Formula	Symmetry	Case	Theory	Remark	Substitutional energy [eV]
Zr3O	P6_322, No. 182	substitutional Zn on the Zr site (ZnZr), on 1 of 18 sublattice sites	PET-OMat-S (machine-learned potential)	-	0.9
Ba11Sr3	C2/m, No. 12	substitutional La on the Sr site (LaSr) (12-fold site), on 1 of 6 sublattice sites	HSE06	-	0.6
Hf3ZrO8	Pm, No. 6	substitutional F on the O site (FO) (site 2 of 8), on 1 of 16 sublattice sites	HSE06	doubtful: it includes the strain energy of another functional's geometry	1.5
BaMg2Ga6	Immm, No. 71	substitutional In on the Ga site (InGa) (3-fold site), on 1 of 24 sublattice sites	PET-OMat-S (machine-learned potential)	-	0.5
SrCaHgP2	Cmc2_1, No. 36	substitutional Na on the Sr site (NaSr), on 1 of 6 sublattice sites	MACE-MPA-0 (machine-learned potential)	-	1.7
RhGaSe3	-	substitutional Sn on the Ga site (SnGa) in a sheet, on 1 of 4 sublattice sites	r2SCAN	-	1.0
L12 AuCu3	Pm-3m, No. 221	substitutional Sb on the Au site (SbAu), on 1 of 8 sublattice sites	r2SCAN	doubtful	0.7
La3Cu	Pnma, No. 62	substitutional K on the La site (KLa) (15-fold site), on 1 of 24 sublattice sites	PET-OMAD-S (machine-learned potential)	-	1.6